DFT results

Compound & System & Method & Remark & Result \\
\hline
CdS0.9375Se0.0625/Hg0.625Cd0.375S on InP(001) & - & HSE06 with spin–orbit coupling & - & ΔEc (second layer relative to the first layer) -0.726 eV; ΔEv (first layer relative to the second layer) -0.381 eV; computed band gap of the first layer 2.033 eV; computed band gap of the second layer 0.926 eV \\
GaN with an a-La0.8Be0.2O1.4 overlayer & - & r2SCAN with hybrid band edges & a learned potential made the glass; this method failed a lab check: barrier for electrons & conduction-band offset ΔEc (barrier for electrons) 1.641 eV \\
Ru2Si on Si(001) & - & r2SCAN with HSE06 band edges & this method failed its lab check & Schottky barrier height for electrons 0.69 eV; Schottky barrier height for holes 0.43 eV \\
β-(AlxGa1−x)2O3 (x = 0.25)/β-AlInxGa1−xO3 (x = 0.5) heterojunction, strained to β-AlIn0.5Ga0.5O3 (010) & - & a dielectric-dependent hybrid with spin–orbit coupling & - & ΔEc (second layer relative to the first layer) -0.366 eV; computed band gap of the first layer 5.328 eV; computed band gap of the second layer 5.136 eV \\
P63/mmc Co (10-10) on top of Pnma YCuS2 (100) & - & r2SCAN+rVV10 with HSE06 band edges & this method failed a lab check: a barrier's change between two metals on one substrate & Schottky barrier height for electrons 1.03 eV; Schottky barrier height for holes 1.62 eV \\
Pm-3m Ca3BiN(110) on F-43m CuI(110) & - & r2SCAN+rVV10 & - & work of separation 0.46 J m⁻²; minimum interfacial distance 2.55 angstrom; interface dipole potential -1.29 eV \\
B in place of Si at the interface of NiSi2(111) on Si(111), type A & 1.95×10¹⁴ per cm² & HSE06 & the Fermi level reaches a band edge; a lone dopant may differ; an idealized interface; the same calculation in r2SCAN failed its lab check & Schottky barrier height for electrons 1.13 eV; ΦBp 0.02 eV \\
RuO2 deposited on InAlP2 (001) & - & r2SCAN with HSE06 band edges & this method failed a lab check: a barrier's change between two contacts on one III–V crystal; this method failed a lab check: a barrier's change between two nitrides or other such compounds on Si or Ge & Schottky barrier height for electrons 1.41 eV; Schottky barrier height for holes 0.82 eV \\
SnS on BiI3 & - & r2SCAN+rVV10 with HSE06 band edges & this method failed a lab check: barrier for holes & ΔEv (bottom layer relative to the top layer) -1.671 eV \\
P63/mcm Zr5Ge3(10-10) on Pm-3m SrTiO3(110) & - & r2SCAN+rVV10 & this method failed a lab check: work of separation & work of separation 2.67 J m⁻² \\
AuIn2 deposited on GaAs (100) & - & r²SCAN & - & specific interface energy γi 0.71 J m⁻² \\
PbGeO3/AgSbO3 heterojunction, strained to PbGeO3 (001) & - & a dielectric-dependent hybrid with spin–orbit coupling & this method failed a lab check: barrier for electrons & ΔEc (second layer relative to the first layer) 0.102 eV \\
Mo2C deposited on c-BN (110) & - & r2SCAN with HSE06 band edges & this method failed its lab check & Schottky barrier height for electrons 2.69 eV; Schottky barrier height for holes 3.10 eV \\
Pt3Sn(111) on Li2O(111) (antifluorite structure) & - & r2SCAN+rVV10 & this method failed a lab check: a work of adhesion's change between two substrates & work of separation 0.72 J m⁻²; interfacial work of adhesion (bounded above by 2γ of the metal) 0.72 J m⁻²; contact angle (CA) 125 ° \\
Cu3Au(111) on Si2N2O(110) (sinoite structure) & - & r2SCAN+rVV10 & this method failed its lab check & work of separation 1.71 J m⁻²; interfacial work of adhesion (bounded above by 2γ of the metal) 1.71 J m⁻²; contact angle (CA) 87 ° \\
phosphorene/MoSi2N4 vdW heterojunction & - & r2SCAN+rVV10 with HSE06 band edges & - & ΔEc (top layer relative to the bottom layer) -0.232 eV \\
Ag3Sn deposited on ZnO (000-1) & - & r2SCAN with HSE06 band edges & this method failed its lab check & Schottky barrier height for electrons 0.47 eV; Schottky barrier height for holes 2.03 eV \\
PdSi deposited on Si (111), with segregated Y & - & r²SCAN & - & specific interface energy γi 0.35 J m⁻² \\
Zn deposited on F-terminated diamond (100) & - & r2SCAN with HSE06 band edges & this method failed its lab check & Schottky barrier height for electrons 1.26 eV; Schottky barrier height for holes 4.04 eV \\
P-6m2 NbN(10-10) on R-3m PdCoO2(01-12) & - & r2SCAN+rVV10 & - & work of separation 2.72 J m⁻²; minimum interfacial distance 1.96 angstrom; contact potential difference Φ(film) − Φ(substrate) 0.36 eV \\
NiSb deposited on c-BN (110) & - & r²SCAN & - & specific interface energy γi 3.61 J m⁻² \\
GdSi2 deposited on Si (100), with segregated Ti & - & r²SCAN & - & specific interface energy γi 0.55 J m⁻² \\
Si (111) with an epitaxial Lu2O3 overlayer & - & r2SCAN with dielectric-dependent hybrid r2SCAN band edges & this method failed its lab check & valence-band offset ΔEv (barrier for holes) 2.51 eV; IPE threshold 3.60 eV \\
Pm-3m ScPt(110) on C2/m In2Si2O7(110) & - & r2SCAN+rVV10 with HSE06 band edges & this method failed a lab check: a barrier's change between two metals on one substrate & Schottky barrier height for electrons 0.70 eV; Schottky barrier height for holes 4.07 eV \\
AuSn deposited on α-Ga2O3 (0001) & - & r2SCAN with HSE06 band edges & this method failed its lab check & Schottky barrier height for electrons 1.55 eV; Schottky barrier height for holes 3.08 eV \\
I4/mmm In(101) on P21/c As2S3(010) & - & r2SCAN+rVV10 & - & minimum interfacial distance 2.97 angstrom; interface dipole potential -0.42 eV \\
Al0.625Ga0.375As0.125Sb0.875/In0.625Al0.375As0.6875Sb0.3125 heterojunction, strained to GaSb (001) & - & HSE06 with spin–orbit coupling & - & ΔEc (second layer relative to the first layer) -0.764 eV; ΔEv (first layer relative to the second layer) 0.173 eV; computed band gap of the first layer 1.325 eV; computed band gap of the second layer 0.734 eV \\
P63/mmc AuSn (10-11) on top of P-4m2 Ga2AsP (100) [zincblende (110)] & - & r2SCAN+rVV10 with HSE06 band edges & this method failed a lab check: a barrier's change between two metals on one substrate & Schottky barrier height for electrons 1.27 eV; Schottky barrier height for holes 0.49 eV \\
film of P42/n Nb3Si (100) on Fm-3m SnTe (100) & - & r2SCAN+rVV10 & this method failed a lab check: work of separation & work of separation 2.25 J m⁻² \\
TiTe2/HfSe2 monolayer & - & r2SCAN+rVV10 & - & ideal work of separation (unrelaxed) 0.302 J m⁻²; vertical distance between the monolayer and the surface 3.293 angstrom; contact work function 5.027 eV; change in vacuum level upon adsorption of the 2D material 0.059 eV \\
La (111) in contact with anti-rutile-type Ti2N (111) & - & r2SCAN+rVV10 & - & work of separation 2.15 J m⁻²; interfacial work of adhesion (bounded above by 2γ of the metal) 1.70 J m⁻²; contact angle (CA) 0 °; interface distance d_int 2.54 angstrom \\
TiSi2 deposited on AlN (10-10) & - & r²SCAN & - & specific interface energy γi 1.89 J m⁻² \\